Computed values

We ran r2SCAN+rVV10 on Br6 Re1 Tl2 [No. 87] and found that its atomic volume is 29.9 Å^3/atom.

When Ba2 Nb1 O6 Tb1 [No. 87] is calculated with r2SCAN (remark: 4f moments left out), the net spin moment is 0.00 μ_B/atom.

When Al1 Li4 Pb1 Pt2 [No. 122] is calculated with r2SCAN, the net spin moment is 0.00 μ_B/atom.

We ran r2SCAN on Cs2 Ge1 P2 [No. 72] and found that its atomic volume is 34.7 Å^3/atom.